First-principles data

Within r2SCAN+rVV10, the (101) surface of non-polar orthorhombic (Pbcn) ZrO2 (with water at a chemical potential of -1.0 eV from a free molecule's energy at 0 K, lowest termination found) (remark: this method missed its lab check; the Pbcn crystal isn't quite a minimum) is found to have a surface energy of 1.05 J/m². the reaction Rh(cod)* → Rh(cyclo[CH2CH2CHCHCH2CHCHCH])* + H* on Rh(111) (cod: 1,5-cyclooctadiene) was studied in harmonic transition-state theory on RPBE//rev-vdW-DF2, where its log₁₀ of the forward rate constant kf (s⁻¹) at 200 °C equals -0.8, its log₁₀ of the forward rate constant kf (s⁻¹) at 300 °C equals 1.5, its log₁₀ of the forward rate constant kf (s⁻¹) at 400 °C equals 3.2 and its log10 of the reverse reaction rate per site in s⁻¹ at unit coverages and 300 °C equals 2.3. Within HSE06 ΔSCF on r2SCAN geometries, an O atom (neighbours In at 2.08 Å (which has 4 O), In at 2.10 Å (5 O), In at 2.23 Å (5 O), In at 2.56 Å (6 O)) in low-density a-InGaZnO4 model with ρ = 4.75 g·cm⁻³ (melt-quench model no. 1, without defects) (remark: not checked against measurements; a learned potential made the glass) is found to have an EB(O 1s) − ⟨EB(O 1s, defect-free film)⟩ of -0.05 eV. The reaction N-H* + GaMe3 → N-GaMe2* + CH4 (first ligand exchange) on Si(100)-(2×1), with one NH2 and one H on each dimer, and every NH2 on the same side of the row (1.18 nm² cell) was studied in transition-state theory on RPBE//r2SCAN+rVV10 (remark: r2SCAN+rVV10 missed its lab check on barriers), where its log10 of the number of barrier crossings per second per free site from the gas at 1 Torr and 100 °C equals -15.1, its log10 of the number of barrier crossings per second per free site from the gas at 1 Torr and 200 °C equals -11.9, its log10 of the number of barrier crossings per second per free site from the gas at 1 Torr and 300 °C equals -9.8 and its log10 of the number of barrier crossings per second per free site from the gas at 1 Torr and 400 °C equals -8.3. Within DD-r2SCAN, a defect pair of a copper-on-zinc substitution and a fluorine-on-oxygen substitution in zinc(II) oxide (charge-state-specific ground-state geometry) (remark: not checked against measurements) is found to have a (0/+1) donor level above the valence band of 2.74 eV, a pressure derivative of the (+1/0) level position above the valence-band maximum of -1 meV/GPa and a pressure coefficient of the (+1/0) transition level relative to the conduction band, as depth below the CBM of 16 meV/GPa. zinc cluster containing 2 atoms, supported on tungsten(110) (lowest in energy among the flat-lying isomers) was studied in r2SCAN+rVV10, where its d_min(Zn-Zn) in the cluster equals 2.63 Å, its shortest distance to a surface W atom equals 2.57 Å, its overall charge state of the cluster from Bader charge analysis equals -0.16 e, its net Hirshfeld spin moment of the cluster equals 0.0 μB and its adhesion energy from a single-point free-cluster reference at the supported geometry (positive if bound) equals 4.08 eV. the O + K system (two neutral atoms in free space) (lowest state found, classical two-body scattering using the repulsive portion of V(R), COM collision energy) was studied in scalar-relativistic CCSD(T) (remark: not checked against measurements), where its transport cross section at 100 eV equals 2.08 Å², its transport cross section at 300 eV equals 1.22 Å², its transport cross section at 1000 eV equals 0.547 Å² and its transport cross section at 3000 eV equals 0.216 Å². Within transition-state theory on rev-vdW-DF2//r2SCAN+rVV10, the reaction NH2* + APTES → C9H22NO3Si* + NH3 (APTES = (3-aminopropyl)triethoxysilane) on amorphous Si3N4 with 4.3 NH2 and 4.3 NH per 100 Å² of surface (1.16 nm² surface unit cell, gas-phase pressure of 10 Pa) (remark: this method missed its lab check on sticking probabilities; crowded by its periodic images; its edge-sharing tetrahedra may be unusually reactive; one patch of a glass that a learned potential made; the slab has a lower form; with estimated vibrations) is found to have a log10 of the forward rate constant from the adsorbed state (s⁻¹) at 250 °C of -0.8. An O atom (bonded to 2 In and 1 Ga; 3.19 Å from the defect) at interstitial H (charge -1; as H on metal; nearest metals In at 1.9 Å, In at 2.0 Å, Ga at 3.2 Å, Ga at 3.3 Å and In at 3.3 Å) in In-Ga-Zn oxide (amorphous, 2:1:1 metal atomic ratio) was studied in LAK on r2SCAN geometries (remark: such values missed their lab check; a learned potential made the glass; usually not the lowest form at this charge), where its oxygen-17 quadrupolar coupling C_Q equals 5.62 MHz. Within r2SCAN, wurtzite AlN with Mg on 16.7% of the cation sites and Si on 16.7% of the cation sites ((0001) film at -2% biaxial strain, one quasi-random Al32Mg8Si8N48 cell) (remark: the same calculation in r2SCAN+rVV10 missed its lab check) is found to have a high-frequency relative permittivity ε∞ perpendicular to c of 4.17 and a high-frequency dielectric constant parallel to the c axis of 4.41. orthorhombic HfO2 (space group Pbca, antipolar) (epitaxial constraint: polar phase (001), biaxial strain +2%, orientation chosen by lowest energy for this phase) was studied in r2SCAN (remark: not checked against measurements), where its computed energy gap equals 4.80 eV. The metal atom (of those within 4 Å) whose 1s level changes most at an O vacancy (charge +2) in In-Ga-Zn oxide (amorphous, 5:1:3 metal atomic ratio) was studied in LAK ΔSCF on r2SCAN geometries (remark: not checked against measurements; a learned potential made the glass; without the cell's charged background, about 0.2 eV higher per unit of positive charge; most sites include a lasting rearrangement of the glass), where its Zn 2p binding energy minus its mean value in the defect-free film (averaged over 6 Zn sites) equals 0.68 eV, its lowest shift in Zn 2p core-electron binding energy (ΔCEBE) among 6 zinc sites, measured from the zinc mean in the defect-free film equals -0.15 eV and its Zn 2p BE shift vs. the defect-free film's Zn mean (highest of 6 sites occupied by Zn) equals 1.22 eV. A Zn atom (bonded to 4 O; 1.97 Å from the defect) at an O vacancy (charge 0; the missing O was bonded to 2 Ga and 1 Zn; nearest metals Ga at 1.4 Å, Ga at 1.7 Å, Zn at 2.0 Å, Zn at 3.0 Å and In at 3.2 Å) in In-Ga-Zn oxide (amorphous, 2:1:2 metal atomic ratio) was studied in LAK on r2SCAN geometries (remark: such values missed their lab check; a learned potential made the glass), where its ⁶⁷Zn NMR quadrupolar coupling parameter C_Q equals 17.7 MHz. Within PBEsol (partly with r2SCAN force constants) + T-matrix, substitutional yttrium in carbon (space group Fd-3m) (in the q = -1 charge state) (remark: not checked against measurements; from a small supercell, whose images affect the defect strongly) is found to have a phonon frequency at the scattering resonance of 3.5 THz. Within B2GP-PLYP-D3(BJ)//ωB97X-D3(BJ), dissociative electron attachment to gas-phase GaBr2I yielding GaBr2⁻ + I (remark: not checked against measurements) is found to have a thermochemical threshold Eth(0 K) of -0.19 eV. Within r2SCAN+rVV10//rev-vdW-DF2, the reaction CoCp(CO)2* → Co(cyclo[CCHCHCHCH])(CO)2* + H* on Si-terminated CoSi2(111) precovered with 1.3 Co(Cp) per nm² (1.49 nm² cell) (remark: the same calculation in rev-vdW-DF2 missed its lab check on clean surfaces' barriers; the clean surface's cell may differ in width; it binds differently on the clean surface) is found to have a difference in gas-referenced transition-state energy between the covered and clean surfaces (covered − clean) of 0.29 eV. Within r2SCAN+rVV10, GaMe3 adsorbed on α-quartz SiO2(0001) with 9.7 geminal silanols per nm² (molecular adsorbate, areal density 0.70 nm⁻²) (remark: this method missed its lab check) is found to have a binding energy to the surface (negative if bound) of -0.73 eV. Within rev-vdW-DF2, CH3OH adsorbate on NbSi2(10-12), Si-terminated (remark: this method missed its lab check on binding energies) is found to have a harmonic Gibbs free energy of adsorption at 10 Pa and 200 °C of 0.59 eV, a harmonic Gibbs free energy of adsorption at 10 Pa and 300 °C of 0.82 eV and a harmonic Gibbs free energy of adsorption at 10 Pa and 400 °C of 1.05 eV. Within rev-vdW-DF2//r2SCAN+rVV10, the reaction Mo(CO)6 → Mo(CO)5* + CO at a full inhibitor layer of butylphosphonic acid (bound by BuPO3H2 + OH* → PC4H10O3* + H2O; 5.4 per nm²) on amorphous Al2O3 with 7.2 OH per nm² (1.11 nm² cell) (remark: not checked against measurements; a structure isn't fully relaxed; from a constrained structure, not a true saddle; one patch of a glass that a learned potential made; the reference layer relaxed to a lower form; the slab has a lower form) is found to have a TS energy relative to separated reactants of 11.99 eV and an energy barrier with respect to the adsorbed state of 12.39 eV. Within r2SCAN+rVV10, the reaction S(surface) + O2(g) → 2 O(surface) + 1/2 S2(g) on monolayer MoS2, after replacing 0.7 S per nm² by 2 O each (1.40 nm² cell) (remark: not checked against measurements) is found to have an average ΔE of reaction over the coverage range from zero to the present coverage of -1.11 eV. Within HSE06 on r2SCAN geometries, an O atom (bonded to 4 Zn; 2.70 Å from the defect) at interstitial H (charge -1; as H on metal; nearest metals Zn at 1.7 Å, Zn at 1.7 Å, Zn at 2.9 Å, In at 2.9 Å and Zn at 3.1 Å) in amorphous indium-zinc oxide (1:3 In:Zn) (remark: such values missed their lab check; a learned potential made the glass; usually not the lowest form at this charge) is found to have an oxygen-17 quadrupolar coupling C_Q of 3.46 MHz. Within DD-PBE0, interstitial molecular O2 in amorphous In-Ga-Zn-O with In:Ga:Zn of 5:1:6 (adjacent to a void, where the charge 0 state is a triplet O2 molecule with one O bound to In (2.60 Å) and one bound to no metal) (remark: a learned potential made the glass; not checked against measurements, and a related check on crystals missed; one site in one model) is found to have a (−2/0) transition level below the conduction band of 0.76 eV, a (−1/0) acceptor level below the conduction band of 0.99 eV and a (−2/−1) double acceptor level below the conduction band of 0.52 eV. Within r2SCAN, an O atom (bonded to 3 In and 1 Ga; 3.41 Å from the defect) at interstitial H (charge -1; as H on metal; nearest metals In at 1.9 Å, In at 1.9 Å, Zn at 3.0 Å, Ga at 3.3 Å and In at 3.4 Å) in In-Ga-Zn oxide (amorphous, 2:2:1 metal atomic ratio) (remark: not checked against measurements; a learned potential made the glass; usually not the lowest form at this charge; without the cell's charged background, about 0.2 eV higher per unit of positive charge; with the core hole its sign may differ) is found to have a ΔEB(O 1s, initial state) with respect to the pristine-film O average of -0.17 eV and an O 1s BE shift (initial state only, same atom, defective minus pristine) of 0.04 eV. Within PBEsol on HSE06 geometries, the model's 13 O atoms bonded to two Al and one Ga in the amorphous Al2O3 in a stack of Al2O3 film on the GaN(0001) substrate (remark: atoms' shifts narrowly missed their lab check; one small model of the interface; the glass has partly ordered) is found to have a mean initial-state O 1s core-level shift (CLS), referenced to the average BE inside the a-Al2O3 of 0.03 eV, a lowest initial-state contribution to the oxygen 1s chemical shift from the mean peak position inside the amorphous Al2O3 of -0.42 eV and a maximum initial-state O 1s core-level shift relative to the mean line inside the amorphous Al2O3 of 0.68 eV.